Calculated properties

1. Cs2PdPt2S4 [C2/m]: DFT (PBEsol) (remark: doubtful) directionally averaged hole effective mass (harmonic mean) 2.246 m0
2. Al2SbAs [Pmc21]: WC directionally averaged hole effective mass (harmonic mean) 0.214 m0
3. 4H-cadmium diiodide: DFT (LDA) directionally averaged hole effective mass (harmonic mean) 0.917 m0
4. SnGeS4 [#10]: PBE+D3(BJ) (remark: doubtful) directionally averaged hole effective mass (harmonic mean) 1.017 m0